Calculated properties

r2SCAN gives an O atom (bonded to 1 In and 2 Ga; 2.60 Å from the defect) at interstitial H (charge -1; as H on metal; nearest metals In at 1.8 Å, Ga at 2.1 Å, Ga at 2.6 Å, Ga at 2.8 Å and Ga at 2.8 Å) in amorphous InGaZnO$_4$ quenched at 3 K/ps (remark: not checked against measurements; a learned potential made the glass; usually not the lowest form at this charge; includes a lasting rearrangement of the glass; without the cell's charged background, about 0.2 eV higher per unit of positive charge; with the core hole its sign may differ) an initial-state O 1s binding-energy shift (relative to its element's mean in the defect-free film) of 0.02 eV and an initial-state O 1s binding-energy shift (relative to the same atom without the defect) of -0.10 eV.